{"formula": "[Cr(NH₃)₂(H₂O)₄]3+ in water", "case": "oct., spin mult. 4", "xc": "ωB97M-V/SMD//B3LYP-D4 with no outer waters", "Cr–N(NH₃) WBI": 0.44, "lowest Cr–OH2 Wiberg bond index": 0.31, "largest Cr–water Wiberg bond order": 0.35}
{"formula": "gaseous CaI", "case": "name: calcium monoiodide", "xc": "PBE0-D3(BJ)//ωB97X-D3(BJ)", "remark": "not checked against measurements", "vertical ionization potential [eV]": 5.97, "AIE [eV]": 5.98, "adiabatic electron affinity [eV]": 1.27}
{"formula": "bare amorphous HfO2", "case": "reaction Hf(NMe2)4 → Hf(NMe2)3* + NMe2* (dissociative adsorption), 1.19 nm² cell", "xc": "HSE06-D3(BJ)//r2SCAN+rVV10", "remark": "one patch of a glass that a learned potential made", "calculated HOMO–LUMO gap of the thin slab before reaction (including surface states) [eV]": 5.28, "highest occupied level of the slab relative to the vacuum level before the reaction [eV]": -7.80, "slab LUMO energy relative to vacuum before the reaction step [eV]": -2.52, "calculated gap between the highest occupied and lowest unoccupied levels of the thin slab bearing the adsorbed products (surface states included) [eV]": 3.75}
{"formula": "wurtzite Al₀.₇₅Sc₀.₂₅N with 8.33% La on the cation sublattice", "case": "(0001) epitaxial film, biaxial strain of 0%, alloy modelled by one Al₃₂Sc₁₂La₄N₄₈ SQS, spatially uniform P reversal passing through hexagonal BN-like layers", "xc": "DFT (PBEsol)", "remark": "the same calculation in r2SCAN+rVV10 missed its lab check; real films switch at far lower fields", "intrinsic coercive field for forward switching, from the steepest slope of the energy path [MV/cm]": 25.5, "intrinsic coercive field from max. dE/dP along the path, backward switching [MV/cm]": 24.7}
{"formula": "polar orthorhombic (Pca21) Hf0.5Zr0.5O2 with Sc on 12.5% of the cation sites and compensating vacancies on 3.12% of the O sites", "case": "(001) film at -2% biaxial strain, one quasi-random Hf14Zr14Sc4O62 cell, single domain, axis 1 the long one and 3 along the polarization as counted from fluorite", "xc": "DFT-LDA", "remark": "not checked against measurements; the polar phase is strongly distorted", "piezoelectric tensor element e31 [C/m²]": 2.57, "piezoelectric tensor element e32 [C/m²]": -1.11, "piezoelectric tensor element e15 [C/m²]": 0.58, "piezoelectric tensor element e24 [C/m²]": 1.27}
{"formula": "Ru(PF₃)₅* → Ru(PF₃)₄* + PF₃* on Ru(0001) precovered with 3.8 N atoms/nm²", "case": "simulation cell of 1.59 nm² in the surface plane", "xc": "r2SCAN+rVV10//rev-vdW-DF2", "remark": "this method puts whole depositions too far uphill; an adsorbed state may be short-lived", "ΔE of reaction with adsorbates at infinite separation [eV]": -2.62}
{"formula": "reaction TiCpCl2* → TiCl2* + (Cp)* on Si-terminated C54-TiSi2(111)", "xc": "harmonic transition-state theory on rev-vdW-DF2", "remark": "this method missed its lab check on barriers; the surface itself rearranges; the saddle is mainly another motion than the bond's breaking", "log10 of the reverse rate coefficient in s⁻¹ per surface site at 300 °C, for unit coverages of the reacting species": 8.1}
{"formula": "the aqueous cleavage of the Nb-N bond of NbO(OH)2-NHNbO(OH)2 (a cluster model of the oxidised surface of a nitride of Nb) by HF2⁻", "case": "3 further explicit waters, etchant at 1 mol/L, a path on which the metal first binds the new group", "xc": "ωB97M-V/C-PCM//B3LYP-D4", "remark": "this method missed its lab check; the change with temperature is unreliable; the metal has fewer neighbors than in many solids, so may react far more easily than its film; the metal may hold too few waters; ωB97M-V's barriers on metals are below measured ones; forms with a further bridge, which can be much lower, were left out", "per-bond log10 TST rate (rate in s⁻¹) for 1 M etchant at T = 80 °C": 5.3}
{"formula": "the gas-phase dissociative ionization e⁻ + ScCl2(NEtMe) → ScCl2 + NEtMe⁺ (rearranged) + 2 e⁻", "xc": "PBE0-D3(BJ)//ωB97X-D3(BJ)", "remark": "not checked against measurements", "0 K thermochemical threshold energy [eV]": 9.12}
{"formula": "HF₂⁻-mediated Si–Ge bond scission in the SiGe model cluster SiH₂(OH)-Ge(SiH₃)₃ in water", "case": "plus 3 explicit H2O, etchant conc. 1 M, proceeding associatively", "xc": "ωB97M-V/SMD//B3LYP-D4", "remark": "this method missed its lab check; rough, as its top isn't a saddle; ωB97M-V's barriers for Ge and SiGe are far above those from measured etch rates", "ΔG‡ at 25 °C (maximum rise in G from the reactants or any prior minimum) [kJ mol⁻¹]": 62.1, "per-bond log10 TST rate (rate in s⁻¹) for 1 M etchant at T = 25 °C": 1.9, "dilute-limit log k at 25 °C (k = second-order Eyring rate constant per bond in M⁻¹ s⁻¹)": 1.9}
{"formula": "clean (110) surface of tungsten", "case": "reaction [C4H10O3Si]H* + HfCl4 → [C4H10O3Si]HfCl3* + HCl at a full inhibitor layer of butyltrihydroxysilane (bound by Si(nBu)(OH)3 → SiC4H11O3* + ½ H2; 5.4 per nm²), less one molecule per cell,, lateral cell area: 1.48 nm²", "xc": "r2SCAN+rVV10", "remark": "not checked against measurements; the reference layer relaxed to a lower form; the separated products may be too high", "ΔE_rxn (separated reactants → separated products) [eV]": 0.34}
{"formula": "the reaction SiHOH* → OH* + SiH* on Mo(110)", "xc": "harmonic transition-state theory on r2SCAN+rVV10//rev-vdW-DF2", "remark": "the same calculation in rev-vdW-DF2 missed its lab check on barriers", "log10(kf/s⁻¹) at 200 °C": 4.2, "log10(kf/s⁻¹) at 300 °C": 5.6, "log10(kf/s⁻¹) at 400 °C": 6.5, "log10 of the reverse rate coefficient in s⁻¹ per surface site at 300 °C, for unit coverages of the reacting species": 3.3}